Sc2GeSe in R-3m by HSE => average volume per atom 20.9 Å3/atom
GaCdCuAgS4(102) slab in I-4, slab: large by RPBE => COOH adsorption energy (RPBE) -0.77 eV, HCOO adsorption energy (RPBE) -0.37 eV, E_ads(COOH) − E_ads(HCOO) (RPBE) -0.40 eV
Ti4InN3(0001) slab in P63/mmc by r²SCAN => work function Φ 4.48 eV
BaO in P-6m2 by HSE => calculated minimum direct energy gap 3.55 eV, calculated band-gap energy (incl. SOC) 3.47 eV; vs experimental value: BaO (NaCl type, Fm-3m): smallest direct gap 3.98 eV (single crystal, 2 K, direct gap at X point); BaO (phase not stated): band gap 3.8 eV (123 to 303 K)
RbAl6Si2F27 in P63/mmc by r²SCAN => bulk modulus K 32 GPa
CaHg3Cd3O6(OH)Cl in Cm by HSE => calculated band gap 1.76 eV
MnNiSn in Cmcm, (001) surface by r²SCAN (remark: on (001), S next to Mn, H to Mn and Ni) => DFT-r2SCAN energy of side-by-side H2S dissociation products -1.48 eV
AgAlSiTe4 in I-4 by r2SCAN+rVV10 => modulus of rigidity 19 GPa, Young's modulus E 49 GPa
BeZnGeSiN4 in Pmc21 by derived from a search for surface states (r2SCAN) => semi-local surface gap normalised to the bulk value, Eg,surf/Eg,bulk 95 %
PdTa6Te in P21/m by r²SCAN => average volume per atom 19.0 Å3/atom
BiSr5P2F in I4/mcm, face: (0 0 1) by a learned potential, on slabs that it relaxed and DFT didn't => mean surface energy γ of the equilibrium morphology (slabs relaxed by ML force field, not by DFT) 0.74 J/m^2, area fraction of the dominant facet family in the Wulff shape (MLIP-relaxed slabs, no DFT relaxation) 42 %, equilibrium crystal shape (ECS) flatness (slabs relaxed by ML potential, not DFT) 1.05, elongation of the Wulff polyhedron based on surface slabs relaxed by a machine-learned force field instead of DFT 1, sphericity of the equilibrium crystal shape from slabs relaxed with a machine-learning potential rather than DFT 0.95, Wulff area fraction of {001} from slabs relaxed with a machine-learned potential and not with DFT 1 %
Ni6Cu3K2O18 in Cmcm by r²SCAN (remark: the magnetic order is undecided) => net magnetic moment μ 0.00 μB per atom